DFT results

Task: estimate the HSEsol result for tetragonal Ag₁₆ZnBe₇Si₈Te₃₂ [I-4].
Answer: formation energy from the elements -0.2 eV atom⁻¹

Task: estimate the DFT (r2SCAN) result for W44Mo20O [Cm] (no spin).
Answer: formation energy from the elements 0.0 eV atom⁻¹

Q: What does hybrid DFT (HSE06) give for tetragonal Ag₂BeGeS₄ [I-4]?
A: The formation energy from the elements is -0.5 eV atom⁻¹.

Task: estimate the r2SCAN+U result for orthorhombic La₃FeO₆ [Cmc2₁].
Answer: formation energy from the elements -3.3 eV atom⁻¹

Q: What does DFT (r2SCAN) give for monoclinic Gd₄N₂S₃ [C2/m]?
A: The formation energy from the elements is -2.2 eV atom⁻¹.

Q: What does revTPSS give for eta-Mo₃Ni₃C?
A: The formation energy from the elements is -0.1 eV atom⁻¹.

Task: estimate the DFT (r2SCAN) result for ScCoC2 [P4/nmm].
Answer: formation energy from the elements -0.3 eV atom⁻¹

Q: What does DFT (r2SCAN) give for tetragonal Pd₄Pt₅Al₄ [I4/m]?
A: The formation energy from the elements is -0.8 eV atom⁻¹.

Task: estimate the DFT (r2SCAN) result for orthorhombic La₃AgN [Cmcm].
Answer: formation energy from the elements -0.7 eV atom⁻¹

Task: estimate the r2SCAN+rVV10 result for Ca2SeS [R-3m].
Answer: formation energy from the elements -2.4 eV atom⁻¹

Q: What does r2SCAN+rVV10 give for Al2SeO6 [Pnnm]?
A: The formation energy from the elements is -2.1 eV atom⁻¹.

Q: What does DFT-PBEsol give for orthorhombic Ni₅Si₂ [Cccm]?
A: The formation energy from the elements is -0.5 eV atom⁻¹.
Experiment gives Ni5Si2 (P321) a formation enthalpy of -302 kJ/mol (298 K).

Q: What does DFT-PBEsol give for monoclinic Ca₇Ag₁₆HgTe₁₆ [C2]?
A: The formation energy from the elements is -0.6 eV atom⁻¹.

Q: What does r2SCAN+rVV10 give for orthorhombic cadmium orthogermanate [Pnma]?
A: The formation energy from the elements is -1.5 eV atom⁻¹.

Task: estimate the DFT (r2SCAN) result for orthorhombic In₂₄TaV₇O₅₆ [Fmm2].
Answer: formation energy from the elements -2.0 eV atom⁻¹

Q: What does DFT (r2SCAN) give for orthorhombic AgGa [Pnma]?
A: The formation energy from the elements is 0.1 eV atom⁻¹.

Task: estimate the DFT (r2SCAN) result for orthorhombic Cu₁₃Si₂ [Cmcm].
Answer: formation energy from the elements 0.0 eV atom⁻¹

Task: estimate the r2SCAN+rVV10 result for tetragonal RbNaS [P4/nmm].
Answer: formation energy from the elements -1.3 eV atom⁻¹

Q: What does DFT-PBEsol give for orthorhombic VSn₂ [Fddd]?
A: The formation energy from the elements is -0.1 eV atom⁻¹.

Task: estimate the DFT (r2SCAN) result for monoclinic Sc₅NbN₆ [C2/m].
Answer: formation energy from the elements -2.1 eV atom⁻¹

Task: estimate the DFT-PBEsol result for columbium.
Answer: formation energy from the elements 0.0 eV atom⁻¹

Q: What does DFT (r2SCAN) give for orthorhombic MoMnB₂ [Pmmn]?
A: The formation energy from the elements is -0.5 eV atom⁻¹.

Q: What does r2SCANh give for cubic Ga₂₆SbN₂₇ [Fm-3m]?
A: The formation energy from the elements is -0.1 eV atom⁻¹.

Task: estimate the DFT (r2SCAN) result for Zn7RuO2(O2)7 [P1].
Answer: formation energy from the elements -0.9 eV atom⁻¹